HSE06 run on tetragonal Li2BaGeSe4 [I-42m, tetragonal] finished: a-axis lattice thermal conductivity at 300 K (BTE, HSE06) = 2.19 W/(m·K), κ_L along b at 300 K (BTE, HSE06) = 2.19 W/(m·K), lattice thermal cond. κ_latt ∥ c (T = 300 K, HSE06, Boltzmann eq.) = 1.83 W/(m·K), Λ at κ_cum/κ_L = 0.5 (HSE06 phonon BTE, 300 K) = 16.4 nm, HSE06-BTE average κ_lat at 300 K with no isotope scattering = 2.11 W/(m·K), proportion of heat-carrying phonon scattering due to 4-phonon interactions at 300 K (Peierls-Boltzmann equation, HSE06 hybrid functional) = 7.6 %